First-principles data

Calculations on the reaction Mg-O + H2 → Mg-H + H-O of one molecule with one Mg-O bond in amorphous MgSiO3 network (representative Mg–O bond of 2.21 Å, attacked Mg 5-coordinated by O, leaving O bonded to 2 Si and 1 Mg at 90° and 120° to the bond, reactant complex with the molecule alongside) with r2SCAN+rVV10 (remark: a learned potential made the glass; other bonds change too) yield a Mg(attacked)–O(leaving) distance of 2.56 Å, a distance between the attacked Mg and the attacking H of the molecule of 3.53 Å, a H–H separation between the attacking and transferring atoms of the molecule of 0.75 Å and a r(leaving O···transferred H) of 5.19 Å.